Computed values

Calculations on Ru substituting for Fe (10-fold site) in Fe2Te (space group P-3m1) (1 in 16) with r2SCAN+D3(BJ) yield a density of electronic states g(E) within roughly 0.4 eV on either side of the Fermi level of 0.585 states/eV per atom, a degree of spin polarisation around EF of -23.09 %, a total magnetic moment per cell of 43.39 Bohr magnetons and a highest spin magnetic moment among all atomic sites of 2.956 Bohr magnetons.